First-principles data

With r2SCAN, we obtain for the (11-20) facet of WIn2O6 (#150) an E_surf of 1.20 J/m².
With r2SCAN, we obtain for the (210) facet of La32AsN31 (#221) an E_surf of 0.79 J/m².
Calculations on the (114) facet of Nb4Ta4Ag7LiO24 (#107) with r2SCAN (remark: perhaps lowered by a distortion) yield an E_surf of 1.01 J/m².
Calculations on the (20-1) facet of In5Rh2Sc4 (#10) with r2SCAN yield an E_surf of 1.15 J/m².